| compound | space group | system | functional | remark | result |
|---|---|---|---|---|---|
| CsRbPtC2 | P3m1, #156 | (11-20) facet, 5.5 Å thick film | HLE17 | - | calculated minimum direct energy gap 1.844 eV |
| K3NbO2Se2 | Fmm2, #42 | - | DFT (PBEsol) | - | harmonic average of the effective mass of holes over crystal directions 1.626 m_0; G_Hill 8.29 GPa; Hill Young's modulus EH 20.99 GPa; maximum zone-centre vibrational frequency of the computational cell 829.6 cm⁻¹; ν (Hill average) 0.265; aggregate compressional wave velocity VP 3.018 km/s |
| CoNi3Cu2 | P-3m1, #164 | - | EAM (force field) | - | volume per atom 11.2 A^3/atom |
| Pt3Cu2 | P-3m1, #164 | substitutional Zn on the Cu site, 1 of 14 replaced | r2SCAN meta-GGA | - | substitution energy -0.93 eV |
| Rh5Pt | P4/mmm | (110) surface, 3.8 Å film | DFT (PBEsol) | - | electronic DOS in a window of about ±0.2 eV centered on the Fermi energy 2.212 states/eV per atom |
| BaMgF4 | Cmcm, #63 | (010) facet, 7.2 Å thick film | r2SCAN-L | - | electron affinity 1.11 eV |
| Th2S3-type Ti2O3 | - | substitutional Pb on the Ti site (site 2 of 2), 1 of 16 replaced | DFT (PBEsol) | doubtful | cell spin magnetic moment 0.176 Bohr magnetons; largest local magnetic moment (spin contribution) 0.055 Bohr magnetons |
| CaAu2GaAl | P4/nmm, #129 | (100) facet, 6.5 Å thick film | DFT (PBEsol) | - | surface energy per unit area 1.03 J m-2 |
| GaSiO3 | P-31m, #162 | - | r2SCAN meta-GGA | - | electron effective mass m* 0.40 m_0 |
| Ga2Se3 | C2/m, #12 | - | HSE06+D3(BJ) | - | electron effective mass m* 0.17 m_0 |
| K3MoO3F3 | R3, #146 | substitutional Ta on the Mo site, with 25% tantalum | HSE06 hybrid DFT | - | lattice parameter along the a axis 6.272 Å; c-axis lattice parameter 15.52 Å; average distance from the impurity site to the 3 nearest atoms 1.860 Å; volume change per atom 0.929 % |
| MgTi2Rh3 | P4/mmm, #123 | neutral Ti-on-Rh antisite (next to 4 Mg, 6 Rh and 4 Ti), pure-element reservoirs, 24-atom supercell | MACE-MPA-0 (machine-learned potential) | - | E_form 2.12 eV |
| SrZn3Ga | I4mm, #107 | neutral missing Sr atom, pure-element reservoirs, 25-atom supercell | r2SCAN meta-GGA | - | E_form 3.30 eV |
| Na3NbSe4 | I-43m, #217 | - | MS2 | doubtful: it includes the strain energy of another functional's geometry | ΔHf -1.00 eV/atom |
| YCuBC | P4/nmm | (100) surface, 5.3 Å film | HSE06 hybrid DFT | doubtful | work function 3.66 eV |
| YNi2Zn3 | P6/mmm, #191 | substitutional Hf on the Y site, 1 of 6 replaced | DFT-LDA | doubtful: it includes the strain energy of another functional's geometry | substitution energy 0.62 eV |
| Co2NiTe6 | P-31m, #162 | two-dimensional structure, 2-layer slab | r2SCAN+rVV10 | - | work function 4.93 eV |
| HfZr3Nb2V2N8 | P1, #1 | - | r2SCAN meta-GGA | - | volume per atom 11.0 A^3/atom |
| Ga4AlPSb4 | R3m, #160 | (11-20) facet, 8.5 Å thick film | HSE06 hybrid DFT | - | ionisation energy 5.12 eV |
| Zr2Zn3 | Cmcm | (001) surface, 8.4 Å film | vdW-DF3-opt2 | - | electronic DOS in a window of about ±0.2 eV centered on the Fermi energy 1.204 states/eV per atom |
| AuAg4In | P3m1, #156 | (11-20) facet, 5.9 Å thick film | PET-OMat-S (machine-learned potential) | - | surface energy per unit area 0.62 J m-2 |
| NbW | Fd-3m, #227 | - | HISS | - | electronic DOS in a window of about ±0.2 eV centered on the Fermi energy 0.632 states/eV per atom; mean magnitude of the group velocity on the Fermi surface 7.383 10⁵ m/s |
| YHfSb | P4/nmm, #129 | neutral H interstitial, supercell of 24 atoms | DFT (PBEsol) | - | electronic DOS in a window of about ±0.4 eV centered on the Fermi energy 0.715 states/eV per atom |
| Ti5O9 | P-1, #2 | substitutional Ca on the Ti site (site 5 of 6), 1 of 10 replaced | HSE06 hybrid DFT | - | cell spin magnetic moment 2 Bohr magnetons; largest local magnetic moment (spin contribution) 0.657 Bohr magnetons |